First-principles data

According to RPBE//rev-vdW-DF2, CO on Ir(100) (remark: the same calculation in rev-vdW-DF2 missed its lab check) has an adsorption energy (negative if bound) of -1.87 eV and a formation energy (against CH4(g), H2O(g) and H2(g)) of 0.84 eV.
At the r2SCAN+rVV10//rev-vdW-DF2 level, Ru(chd)(CO)3 adsorbed on Ru(10-15) precovered with 5.9 O per nm² (1.69 nm² cell, chd: 1,3-cyclohexadiene) (remark: the same calculation in rev-vdW-DF2 missed its lab check on clean surfaces; a ligand is bound by another atom than usual; the layer rearranges into a higher form than its reference, and a lower one may exist; an adsorbed state may be short-lived; the search may have missed a lower arrangement of the layer) shows an adsorption energy (negative if bound) of -3.02 eV.
At the rev-vdW-DF2 level, Mo(C$_{6}$H$_{6}$)$_{2}$ adsorbed on H-precovered Mo(321) with 10.8 H atoms per nm² (1.67 nm² surface supercell) (remark: this method missed its lab check on clean surfaces; an adsorbate's ring lies on the surface, and has nearly left its metal) shows an adsorption energy (negative if bound) of -3.35 eV and a change in adsorption energy from the clean surface (positive if weaker) of 1.95 eV.